rhombohedral TlBiSe2 (thallium bismuth selenide) [R-3m] (under an applied pressure of 3 GPa) was studied in LAK, where its electron band mass equals 0.16 mₑ.
Within PBEsol, BaFCl [P4/nmm] (-1% biaxial strain in the (100) plane) is found to have an electron band mass of 0.54 mₑ.